PET-OMat-S+D3(BJ) (machine-learned potential) run on Hf3ZrS8 [C2/m, monoclinic], +0.8% uniaxial deformation along [001] finished: volume per atom = 21.7 Å3/atom
TPSS run on stishovite (SiO2) (remark: doubtful: it includes the strain energy of another functional's geometry) finished: structural energy difference relative to the C2/c form = 124.0 meV per atom
PBE run on InGa5P6 [Cm, monoclinic] finished: harmonic mean of the directional hole effective masses = 0.204 mₑ
PBE run on Al2AsSb [R3m, rhombohedral], biaxially strained by -1.6% in the (0001) plane finished: electron effective mass = 0.10 mₑ
PET-OMAD-S (machine-learned potential) run on Ca3VN3 [Cmcm, orthorhombic] finished: formation energy per atom = -1.16 eV per atom
PET-MAD-S 1.6 (machine-learned potential) run on K6NbVSe8 [R3, rhombohedral] finished: isotropic shear modulus μ (Hill approximation) = 5.12 GPa, polycrystalline Young's modulus (Hill) = 14.01 GPa, c11 = 22.54 GPa, c12 = 17.40 GPa, c13 = 12.41 GPa, c33 = 29.10 GPa
RPBE run on Cs3CdCl5 [I4/mcm, tetragonal] finished: electron effective mass = 0.59 mₑ
PBE+U run on MgLa2MoO6 [R-3, rhombohedral] finished: density of states within about 0.2 eV of the Fermi energy = 0.449 states/eV per atom, degree of spin polarisation around EF = 100 %, maximum local spin moment = 1.802 μ_B
PBE run on BN, sheet, +2.4% uniaxial strain along the shortest lattice vector (remark: without LO-TO splitting) finished: highest optical phonon frequency at Γ = 1314 cm⁻¹
PBE+U run on SrCaMn4O8 [Immm] finished: a = 3.826 angstrom, b-axis lattice constant = 8.537 angstrom, unit-cell edge length c = 11.63 angstrom
MACE-MPA-0 (machine-learned potential) run on cubic BaTiO3 [Pm-3m], started as Pm-3m finished: speed of sound (longitudinal, polycrystalline) = 7.267 km s⁻¹, polycrystalline shear wave velocity = 4.212 km s⁻¹, Debye characteristic temperature from elastic data = 590.3 K [lab value: BaTiO3 (P4mm): longitudinal speed of sound = 5470 m/s (298 K, poled ceramic, along poling axis, constant D (piezoelectrically stiffened)), transverse speed of sound = 3160 m/s (298 K, poled ceramic, constant D (piezoelectrically stiffened))]
PBE+D3(BJ) run on AlIn3N4 [Pmm2, orthorhombic] finished: density ρ = 4.955 g/cm³, mean NN distance = 1.960 angstrom, a = 3.401 angstrom, b-axis lattice constant = 6.872 angstrom, unit-cell edge length c = 6.130 angstrom, mean bond length between the In site and its 3 nearest neighbours = 2.044 angstrom